First-principles data

When low-density amorphous InGaZnO<sub>4</sub> (4.75 g/cm³) with one O atom replaced by N (mean of the values at the individual sites) is calculated with HISS (remark: a learned potential made the glass; not checked against measurements, and a related check on crystals missed), the ΔE for filling V_O with ½N<sub>2</sub> (q = 0 → -1, E<sub>F</sub> = E<sub>CBM</sub>, negative if favorable) is -0.01 eV.